Computed values

Ba3IrO6 [C2/m] | r2SCAN + SOC | magnetic anisotropy constant 1.17 MJ/m³ | magnetic anisotropy energy 1.2 meV per magnetic atom